compound & symmetry & system & method & remark & substitution energy E_sub [eV] \\
\hline
Zr3PtPd2Al3 & P31m & Ni substituting for Pd, 1 in 6 & r2SCAN+rVV10 & - & 0.39 \\
NbAu₃Te₄ & P-43m & Bi_Te, substitution level 1/16 & DFT-HSE06 & doubtful: it includes the strain energy of another functional's geometry & 1.55 \\
Zn₂Ag₂Au₃ & C2/m & Cu_Zn, substitution level 1/8 & PET-MAD-S 1.6 (machine-learned potential) & - & 0.42 \\
YNaP₂O₇ & P2₁ & Ge_P (site 1 of 2), substitution level 1/8 & DFT-r2SCAN & - & 5.42 \\
ZnBa₂O₃ & C2/c & Na_Ba (site 2 of 2), substitution level 1/8 & DFT-HSE06 & doubtful: it includes the strain energy of another functional's geometry & 4.57 \\
Nb₂AlLuO₈ & P1 & Ti_Nb (6-fold site), substitution level 1/6 & PET-OMat-S+D3(BJ) (machine-learned potential) & - & 0.31 \\
Ti₃Zr₃Ge₂P & P-62m & Mo_Ti, substitution level 1/9 & DFT-PBEsol & - & 0.91 \\
ScRh6P4 & P-6 & Ru substituting for Rh (11-fold site), 1 in 18 & r2SCAN+SOC & doubtful: it includes the strain energy of another functional's geometry & 0.23 \\
cubic GaN & - & Ag_Ga, substitution level 1/16 & DFT-r2SCAN & - & 5.98 \\
Ga₂In₅As₃Sb₄ & Cm & Zn_Ga (next to 1 As and 3 Sb), substitution level 1/6 & DFT (LDA) & doubtful: it includes the strain energy of another functional's geometry & 0.40 \\
Zr₂Hf₂C₃ & P-1 & B_C (next to 3 Hf and 3 Zr), substitution level 1/12 & DFT-HSE06 & doubtful: it includes the strain energy of another functional's geometry & 1.13 \\
Rh₃Y₇ & P6₃mc & Zr_Y (site 1 of 3), substitution level 1/28 & DFT-PBEsol & - & 0.29 \\
Fe₃CrSb₄ & P-3m1 & Bi_Sb (next to 3 Cr and 3 Fe), substitution level 1/16 & DFT-PBEsol & - & 0.75 \\
Al₆PtTb₂Si₄ & R-3m & Au_Pt, substitution level 1/4 & DFT-PBEsol & - & 1.43 \\
Pt₃TaSe₈ & P-3m1 & P_Se (site 2 of 4), substitution level 1/24 & rVV10 & - & 0.45 \\
Zn₅Hg₂Se₇ & Imm2 & Sb_Hg, substitution level 1/4 & DFT (LDA) & doubtful: it includes the strain energy of another functional's geometry & 1.84 \\